We ran r2SCAN+rVV10 on Pm-3m TaIr3(100) on Fm-3m MgO(100) and found that its shortest interatomic distance across the interface is 2.27 Å and its interface dipole is 2.68 eV.
When a film of ScAs(100) on AgGaS2(110) is calculated with r2SCAN+rVV10, the shortest interatomic distance across the interface is 2.45 Å and the interface dipole is -0.82 eV.
When a film of WB(001) on Cu3AsS4(110) is calculated with r2SCAN+rVV10, the shortest interatomic distance across the interface is 1.86 Å and the interface dipole is -0.27 eV.
When P-3m1 TiSe2(0001) on Pbam PbZrO3(011) is calculated with r2SCAN+rVV10, the shortest interatomic distance across the interface is 2.91 Å and the interface dipole is 0.00 eV.
We ran r2SCAN+rVV10 on a film of ThN(100) on hexagonal CdSe(11-20) and found that its shortest interatomic distance across the interface is 3.05 Å and its interface dipole is -2.56 eV.
We ran r2SCAN+rVV10 on a film of VB(010) on cubic CdSe(110) and found that its shortest interatomic distance across the interface is 2.53 Å and its interface dipole is -0.46 eV.
When a film of NdHg(111) on Nb2O5(100) is calculated with r2SCAN+rVV10, the shortest interatomic distance across the interface is 2.31 Å and the interface dipole is -2.23 eV.
When a film of TiSi2(001) [Fddd] on Ga2AsP(001) [zincblende (100)] is calculated with r2SCAN+rVV10, the shortest interatomic distance across the interface is 2.42 Å and the interface dipole is -0.58 eV.
We ran r2SCAN+rVV10 on a film of Ti(0001) on BaMg2Bi2(0001) and found that its shortest interatomic distance across the interface is 2.93 Å and its interface dipole is 1.73 eV.
We ran r2SCAN+rVV10 on a film of Cu3Ge(001) on PaOBr3(10-1) and found that its shortest interatomic distance across the interface is 2.43 Å and its interface dipole is -0.84 eV.
When a film of ZrPtGe(100) on Sr3Ti2O7(001) is calculated with r2SCAN+rVV10, the shortest interatomic distance across the interface is 2.02 Å and the interface dipole is 2.36 eV.
When a film of TiW(100) [bcc (100)] on SrSe(100) is calculated with r2SCAN+rVV10, the shortest interatomic distance across the interface is 2.67 Å and the interface dipole is 1.52 eV.
We ran r2SCAN+rVV10 on a film of FePt(101) on MgF2(101) and found that its shortest interatomic distance across the interface is 2.04 Å and its interface dipole is 0.41 eV.
We ran r2SCAN+rVV10 on a film of Ti3InN(110) on RuAl2(001) and found that its shortest interatomic distance across the interface is 2.36 Å and its interface dipole is -1.05 eV.
We ran r2SCAN+rVV10 on a film of Ti5Al2C3(0001) on Bi2Se3(0001) and found that its shortest interatomic distance across the interface is 2.51 Å and its interface dipole is -0.71 eV.
We ran r2SCAN+rVV10 on a film of V3B2(100) on NiO(100) and found that its shortest interatomic distance across the interface is 1.88 Å and its interface dipole is 0.12 eV.